Calculated properties

r2SCAN+U run on K2InPuBr6 (P21/c) finished: NN Pu–Br separation = 2.88 Å, NN In–Br separation = 3.22 Å, NN K–Br separation = 3.31 Å
r2SCAN run on SrCuAlGe2 (I-4m2) finished: density of electronic states at ε_F = 0.30 per eV per atom
r2SCAN run on BaNb(BO3)2 (R-3, #148) finished: elastic stiffness constant C11 = 250 GPa, elastic stiffness constant C12 = 87.1 GPa, elastic stiffness constant C13 = 67.0 GPa, elastic stiffness constant C33 = 84.0 GPa, elastic stiffness constant C44 = 19.8 GPa, elastic stiffness constant C14 = 10.0 GPa
r2SCAN run on Sm5Ir3 (P4/ncc, #130) finished: volume = 24.8 A^3/atom
HSE06 run on nickel(III) sulfide (Ni2S3) (R-3, #148) finished: calculated E_g = 0.25 eV
r2SCAN run on FePd6Te (P4/mmm, #123) finished: CIELAB lightness L* = 84, colour parameter a* = 1, CIELAB b* = 1, metric chroma C*_ab = 1
r2SCAN run on RaZnAm2O5 (I4/mcm, #140) finished: magnetic moment = 1.33 Bohr magnetons per atom
r2SCAN run on Ra3U2N6 (I4/mmm, #139) finished: volume = 20.0 A^3/atom
r2SCAN run on Pd5Pt2Al (Pbam, #55) finished: avg. Im ε_inter for λ from 800 to 2500 nm = 63
r2SCAN + SOC run on hexagonal antiperovskite Ba3SbN (P63/mmc, #194) finished: SOC-induced split-off energy of the valence band = 0.44 eV, magnitude of the valence-band spin splitting = 0.00 meV, spin-splitting parameter α of the valence band = 0.00 eV Å, conduction-band spin splitting Δ_c = 0.00 meV, conduction-band spin-splitting coefficient α = 0.00 eV Å
HSE06 run on Mg3MnBr8 (R-3m, #166) finished: calculated minimum direct energy gap = 4.84 eV
r2SCAN run on La3ON2 (Immm, #71) finished: calculated E_g = 0.00 eV